Computed values

[optB88-vdW] LaNiRuGe2 (I-4m2), (100) surface, 10.2 Å film: density of states N(E) averaged over approximately EF ± 0.2 eV = 0.469 states/eV per atom
[vdW-DF-C09] Ni2Rh7 (P-31m, No. 162): density of states N(E) averaged over approximately EF ± 0.2 eV = 1.715 states/eV per atom, spin polarization around the Fermi energy = 1.75 %, maximum atom-resolved spin moment = 0.306 Bohr magnetons
[DFT-PBEsol] AlMnPtRh (110) (F-43m, No. 216), 6.4 Å thin film: density of states N(E) averaged over approximately EF ± 0.2 eV = 0.649 states/eV per atom, spin polarization around the Fermi energy = -4.03 %, maximum atom-resolved spin moment = 3.823 Bohr magnetons
[DFT-PBEsol] Fe2LaSi (11-20) (R-3m, No. 166), 8.1 Å thin film: density of states N(E) averaged over approximately EF ± 0.2 eV = 0.941 states/eV per atom, spin polarization around the Fermi energy = -16.93 %, maximum atom-resolved spin moment = 1.505 Bohr magnetons
[DFT-r2SCAN] Co5Ir (P-62m, No. 189): density of states N(E) averaged over approximately EF ± 0.2 eV = 0.748 states/eV per atom, spin polarization around the Fermi energy = -64.60 %, maximum atom-resolved spin moment = 1.933 Bohr magnetons
[DFT-r2SCAN] CGeTi3 (110) (Cmcm, No. 63), 9.1 Å thin film: density of states N(E) averaged over approximately EF ± 0.2 eV = 0.734 states/eV per atom
[DFT-PBEsol] Ta3MoGa2C2 (P3m1): density of states N(E) averaged over approximately EF ± 0.2 eV = 0.428 states/eV per atom, GH = 114.8 GPa, E_Hill = 290.4 GPa, C11 = 334.6 GPa, C12 = 105.7 GPa, C13 = 167.8 GPa
[DFT-PBEsol] Ca4Sr3, thin film exposing the (101) face, approx. thickness: 9 Å, orientation: {710} (parent cubic basis): density of states N(E) averaged over approximately EF ± 0.2 eV = 1.484 states/eV per atom
[DFT-PBEsol] CoRuTa (10-10) (P63/mmc, No. 194), 14.6 Å thin film: density of states N(E) averaged over approximately EF ± 0.2 eV = 0.617 states/eV per atom, spin polarization around the Fermi energy = -9.63 %, maximum atom-resolved spin moment = 0.811 Bohr magnetons
[DFT-r2SCAN] Zr4AuGaN2 (P-6m2), (11-20) surface, 6.5 Å film: density of states N(E) averaged over approximately EF ± 0.2 eV = 0.630 states/eV per atom
[DFT-HSE06] Ge2LaPdSi (100) (I4mm, No. 107), 8.9 Å thin film: density of states N(E) averaged over approximately EF ± 0.2 eV = 0.253 states/eV per atom
[r²SCAN+rVV10+SOC] AgPdSc2 (110) (Fm-3m, No. 225), 9.4 Å thin film: density of states N(E) averaged over approximately EF ± 0.2 eV = 0.857 states/eV per atom
[v2-sregTM] MoPt2 (Immm, No. 71): density of states N(E) averaged over approximately EF ± 0.2 eV = 0.629 states/eV per atom, Fermi-surface average of vF = 5.159 10⁵ m/s
[HSEsol] Co2Ga3RhZr3 (10-10) (P-62m, No. 189), 6.0 Å thin film: density of states N(E) averaged over approximately EF ± 0.2 eV = 0.817 states/eV per atom
[DFT-r2SCAN] Au4YZn3 (10-10) (R-3m, No. 166), 6.4 Å thin film: density of states N(E) averaged over approximately EF ± 0.2 eV = 0.380 states/eV per atom
[HISS] MoNb2Se6 (C2/m, No. 12) (remark: doubtful: the k-mesh, or the interpolation on it, may be too coarse): density of states N(E) averaged over approximately EF ± 0.2 eV = 0.176 states/eV per atom
[r²SCAN+rVV10] Fe5Rh (C2/m, No. 12): density of states N(E) averaged over approximately EF ± 0.2 eV = 0.480 states/eV per atom, spin polarization around the Fermi energy = -48.03 %, maximum atom-resolved spin moment = 2.966 Bohr magnetons
[DFT-r2SCAN] Fe5Pd7 (100) (C2/m, No. 12), 19.8 Å thin film: density of states N(E) averaged over approximately EF ± 0.2 eV = 0.649 states/eV per atom, spin polarization around the Fermi energy = -59.96 %, maximum atom-resolved spin moment = 3.474 Bohr magnetons
[DFT-PBEsol] HfP6Y5 (010) (C2/m, No. 12), 17.6 Å thin film: density of states N(E) averaged over approximately EF ± 0.2 eV = 0.192 states/eV per atom
[DFT-r2SCAN] Cu6Zn5Ge (P2/m), (001) surface, 12.7 Å film: density of states N(E) averaged over approximately EF ± 0.2 eV = 0.273 states/eV per atom
[DFT-HSE06] N6TiY5 (010) (C2/m, No. 12), 5.0 Å thin film: density of states N(E) averaged over approximately EF ± 0.2 eV = 0.208 states/eV per atom
[r²SCAN+SOC] rock-salt CTh (Fm-3m, No. 225): density of states N(E) averaged over approximately EF ± 0.2 eV = 0.496 states/eV per atom, Fermi-surface average of vF = 3.413 10⁵ m/s
[OFR2] V2WSi6 (C222), (001) surface, 19.1 Å film: density of states N(E) averaged over approximately EF ± 0.2 eV = 0.644 states/eV per atom
[DFT-PBEsol] Al2CuPd (110) (Fm-3m, No. 225), 12.7 Å thin film: density of states N(E) averaged over approximately EF ± 0.2 eV = 0.294 states/eV per atom
[BLYP] Al2CoNi2, thin film exposing the (001) face, approximately 7 Å thick, indexed in the ordered unit cell, with Pt on the outermost Ni sites: density of states N(E) averaged over approximately EF ± 0.2 eV = 0.342 states/eV per atom
[DFT-r2SCAN] CN2VZr2 (010) (Imm2, No. 44), 4.5 Å thin film: density of states N(E) averaged over approximately EF ± 0.2 eV = 0.549 states/eV per atom
[DFT-PBEsol] BaPd2SbSn (P4/nmm, No. 129) (remark: doubtful): density of states N(E) averaged over approximately EF ± 0.2 eV = 0.488 states/eV per atom
[DFT-r2SCAN] LaPt4CuGa2 (R-3m): density of states N(E) averaged over approximately EF ± 0.2 eV = 0.384 states/eV per atom
[DFT-r2SCAN] Rh3PtAl4 (P4/mmm), (110) surface, 4.1 Å film: density of states N(E) averaged over approximately EF ± 0.2 eV = 0.456 states/eV per atom
[DFT-r2SCAN] MoO2Sc (R-3m, No. 166): density of states N(E) averaged over approximately EF ± 0.2 eV = 0.472 states/eV per atom, Fermi-surface average of vF = 4.709 10⁵ m/s
[HISS] NbTe2 (P63/mmc, No. 194), freestanding sheet, thickness 1 layer: density of states N(E) averaged over approximately EF ± 0.2 eV = 0.622 states/eV per atom
[HISS] Ni3Si4 (C2/m), (001) surface, 9.0 Å film: density of states N(E) averaged over approximately EF ± 0.2 eV = 0.170 states/eV per atom